Compound; Symmetry; Case; Theory; Remark; top zone-centre optical mode [cm^-1]
L12 TiPd3; -; biaxially strained by -1.5% in the (111) plane; DFT (r2SCAN); without LO-TO splitting; 237
ordered W0.8Mo0.2; Fmmm; under uniaxial strain of +1.6% in the [010] direction; DFT (PBEsol); without LO-TO splitting; 240
Li2AlBS4; I-4; -; DFT (r2SCAN); without LO-TO splitting; 621
CsPbInCl6; P312; -; DFT (r2SCAN); without LO-TO splitting; 262
ordered In0.375Ga0.625P0.25As0.75; R3m; at a pressure of 3 GPa; DFT (PBEsol); without LO-TO splitting; 364
Mn4GaC; I422; -; DFT (LDA); "not the ground state; doubtful; without LO-TO splitting"; 552
BeAg2SnTe4; I-42m; -; hybrid DFT (HSE06); without LO-TO splitting; 453
W3Mn; Fm-3m; -; DFT (r2SCAN); without LO-TO splitting; 223
Hf3PtSe8; P-3m1; biaxially strained by +0.8% in the (0001) plane; r2SCAN+D3(BJ); without LO-TO splitting; 232
MoAg; Amm2; -; DFT (PBEsol); without LO-TO splitting; 231
Nb4N3; R-3m; -; PET-MAD-S 1.6 (machine-learned potential); without LO-TO splitting; 487
SbBr3; P-1; -; r2SCAN+D3(BJ); without LO-TO splitting; 228
Hf3SnSe5Te3; P3m1; -; rVV10; without LO-TO splitting; 205
SnZn4Se5; Imm2; -; hybrid DFT (HSE06); without LO-TO splitting; 221
Li2GeMoN4; I-4; +1% biaxial strain in the (001) plane; PET-OMAD-S (machine-learned potential); without LO-TO splitting; 904
RbSnAlF6; P1; -; DFT (PBEsol); without LO-TO splitting; 603